Simulation summary

| crystal | space group | functional | result |
|---|---|---|---|
| La-Ni-Rh compound La3Ni7Rh2 | R-3m | DFT-r2SCAN | per-atom electron population of the occupied Rh(4d) states 8.3; occupied Rh 4d band centre relative to E_F -2.60 eV |
| Zr-Ga-Al compound Zr2Ga2Al | C2/m | DFT-r2SCAN | imaginary part of the dielectric constant due to interband transitions at 0.5 eV 52; imaginary part of the dielectric constant due to interband transitions at 0.75 eV 32; imaginary part of the dielectric constant due to interband transitions at 1 eV 25; imaginary part of the dielectric constant due to interband transitions at 1.25 eV 23; imaginary part of the dielectric constant due to interband transitions at 1.5 eV 24; imaginary part of the dielectric constant due to interband transitions at 2 eV 20 |
| gold rhodium sulfide (AuRhS2) | R-3m | DFT-r2SCAN | in-plane (ab) hole effective mass 1.6 m_e; hole eff. mass (c direction) 0.46 m_e |
| Y5Mg4Al | P4/mmm | DFT-r2SCAN | density of electronic states at ε_F 0.69 per eV per atom |